Simulation summary

formula	case	method	remark	E_tot − E_tot(AbC AcB stacking) at displacement field D/ε0 = -2 V/nm [meV per unit cell]	E_tot − E_tot(AbC AcB stacking) at displacement field D/ε0 = -1 V/nm [meV per unit cell]	E_tot − E_tot(AbC AcB stacking) at displacement field D/ε0 = -0.4 V/nm [meV per unit cell]	E_tot − E_tot(AbC AcB stacking) at displacement field D/ε0 = 0 V/nm [meV per unit cell]	E_tot − E_tot(AbC AcB stacking) at displacement field D/ε0 = 0.4 V/nm [meV per unit cell]	E_tot − E_tot(AbC AcB stacking) at displacement field D/ε0 = 1 V/nm [meV per unit cell]
intermediate structure of antiparallel bilayer SnSe2 halfway between its AbC-AcB and AbC-BaC states	sites lettered from the bottom, anions in capitals, in an applied vertical field D/ε0, positive upward, atoms held fixed	r2SCAN+rVV10	not checked against measurements	19.35	19.48	19.55	19.60	19.64	19.71